First-principles data

Ba2AgGa7 (P-4m2), (111) surface by r²SCAN → electron work function 3.42 eV
In2Hf6N (Fm-3m, #225), (311) surface by r²SCAN → electron work function 3.80 eV
Co5Fe (Cmmm, #65), (151) surface by r²SCAN → electron work function 4.67 eV
PtY2 (Pnma, #62), (010) surface by r²SCAN → electron work function 3.14 eV
In4PdCe (Cmcm, #63), (110) surface by r²SCAN → electron work function 3.63 eV
GaNi3Mn (C2/c, #15), (010) surface by r²SCAN → electron work function 4.15 eV
SnLaO (P4/nmm, #129), (201) surface by r²SCAN → electron work function 3.06 eV
PdNi2Sc6 (Immm, #71), (130) surface, NSP calculation by r²SCAN → electron work function 3.40 eV
Pt5Fe (Cmmm, #65), (010) surface by r²SCAN → electron work function 5.36 eV
Pt8Y2B (Amm2, #38), (140) surface by r²SCAN → electron work function 4.59 eV
RuCu2Ga7 (P4/mnc), (110) surface by r²SCAN → electron work function 4.18 eV
RuMo4 (R-3m, #166), (10-14) surface by r²SCAN → electron work function 3.66 eV
CuLaGe2 (Cmcm, #63), (111) surface by r²SCAN → electron work function 3.47 eV
MoHfC2 (P6_3/mmc, #194), (11-28) surface by r²SCAN → electron work function 3.69 eV
Bi6OsO12 (P-1), (10-1) surface by r²SCAN → electron work function 3.89 eV
CrScC2 (Pmmn, #59), (001) surface by r²SCAN → electron work function 3.74 eV